| Formula | Space group | Case | Method | Result |
|---|---|---|---|---|
| Ba2PdSe (barium palladium selenide) | R-3m | (11-20)-oriented surface, 9.1 Å slab | mBEEF | ionization energy 3.44 eV |
| BaHf4S8 (barium hafnium sulfide) | R-3m | neutral native Hf interstitial (Hf_i), 26 atoms per supercell, pure elements as reference | MACE-MPA-0 (machine-learned potential) | formation energy 1.52 eV |